First-principles data

formula; space group; system; functional; remark; result
Ga₃AlPd₂Sc₃; P6̄, No. 174; -; DFT (PBEsol); doubtful: the cell and its end members may not have kept one structure; formation energy referenced to the P6̄ phases of Sc₃Pd₂Ga₄ and Sc₃Pd₂Al₄ 31.65 meV per atom
Y6Ru5Ag; Immm; (001) surface, 7.2 Å film; r2SCAN+D3(BJ)+SOC; -; electronic DOS in a window of about ±0.2 eV centered on the Fermi energy 1.097 states/eV per atom
ScRh4Ga3; Pmmm; -; r2SCAN meta-GGA; -; "a-axis length 3.172 Å; b 4.231 Å; unit cell dimension c 8.447 Å"
dolerophanite (Cu₂SO₅); -; P_{O} defect (site 3 of 4), substituted fraction x = 1/20; r2SCAN+D3(BJ)-ATM; doubtful: it includes the strain energy of another functional's geometry; substitution energy E_sub 3.2 eV